Nb4N3 (I4/mmm), Ta dissolved, chemical potentials bounded by the elemental phases or spontaneous vacancy formation, competing compounds not considered / optB86b-vdW on r2SCAN geometries (remark: the same calculation in r2SCAN missed its lab check) / equilibrium activation energy Q for diffusion via Nb vacancies in the Nb-rich limit, measured from its lowest-energy site 5.35 eV / Q (V_Nb mechanism, equilibrium, N-rich, from the most stable site) 3.34 eV
polar orthorhombic (Pca21) HfO2 with Sn on 6.25% of the cation sites, biaxially strained (+2%) (111) film, single Hf30Sn2O64 SQS, coherent polarization reversal, O-crossing path through Pbcm (cation planes traversed) / r2SCAN+rVV10 (remark: not checked against measurements) / polarization switching barrier 187.8 meV per formula unit / energy difference between the reversed and initial states at fixed dopant positions 4.7 meV per formula unit / half of the polarisation reversal 2P_s along the c-axis 74.1 μC/cm2 / out-of-plane component of the spontaneous polarization (P_s) 42.3 μC/cm2